First-principles data

crystal; space group; case; theory; remark; result
C4H5LiO6 (lithium hydrogen tartrate); P2_1; hole carriers; HSE06 with spin–orbit coupling; The holes are so heavy that they may hop rather than move in bands, which the calculation assumes; "Seebeck coefficient S at T = 900 K and doping concentration 1e+18 cm⁻³ 834 μV/K; Seebeck coefficient S at T = 900 K and doping concentration 1e+19 cm⁻³ 636 μV/K; Seebeck coefficient S at T = 900 K and doping concentration 1e+20 cm⁻³ 437 μV/K; Seebeck coefficient S at T = 900 K and doping concentration 1e+21 cm⁻³ 234 μV/K"
CuPtGaO4; Imma; absolute temperature 300 K; r2SCAN meta-GGA; -; "3rd-order/2nd-order force ratio in percent for thermal displacements with classical statistics 16; percent 4-phonon contribution to τ⁻¹ of heat-carrying phonons 14; coherences' conductivity κC as a percentage of total lattice thermal conductivity 5"